- intermetallic La₃Sn₅ (Cmcm, #63): r²SCAN density 7.13 g/cm³
- NaBS₂O₈ (P2/c, #13): r²SCAN elastic constant (C46) 2.6 GPa